LDA gives AlCdAsSe (R3m) a rigidity modulus of 28 GPa and an E of 73 GPa.
GGA-PBEsol gives In3Pt4Sr2 (Cmce) a rigidity modulus of 32 GPa and an E of 87 GPa.
r²SCAN+U predicts that IrNiLa2O6 (P2_1/c) has a rigidity modulus of 55 GPa and an E of 150 GPa.
r²SCAN+D4 predicts that BiTiH (P4/nmm) has a rigidity modulus of 16 GPa and an E of 43 GPa.